L21 AlCu₂Ti (crystal structure from r2SCAN) was studied in r2SCAN + Boltzmann transport with a constant relaxation time (remark: this method missed its lab check on Hall coefficients for a constant mean free path), where its ordinary low-field Hall coefficient R_H at 295 K (negative for electrons) equals -2.10 ×10⁻¹⁰ m³/C.
Within B2GP-PLYP-D3(BJ)//ωB97X-D3(BJ), the gas-phase dissociative electron attachment e⁻ + CrOF4 → CrOF3⁻ + F (remark: not checked against measurements) is found to have a thermochemical threshold at 0 K of -0.80 eV.
A surface N atom (bonded to 3 Si; 1.6 Å below the surface's top heavy atom; one of 12 alike) of β-Si3N4(0001) with 6.0 Si-H and 6.0 NH per nm² was studied in HSE06 ΔSCF on r2SCAN+rVV10 geometries (remark: its lab check passed, but had no case like this), where its nitrogen 1s ionisation energy referred to the vacuum level and calibrated against one measured line equals 401.51 eV.
Within r2SCAN, an O atom (bonded to 2 In and 1 Zn; 3.40 Å from the defect) at interstitial H (charge -1; as H on metal; nearest metals Zn at 1.7 Å, In at 1.8 Å, Zn at 2.9 Å, In at 3.2 Å and Ga at 3.3 Å) in amorphous InGaZnO4 of low density (4.75 g/cm³) (remark: such values missed their lab check; a learned potential made the glass; usually not the lowest form at this charge) is found to have a ¹⁷O C_Q of 5.26 MHz and a quadrupole asymmetry parameter η of 0.37.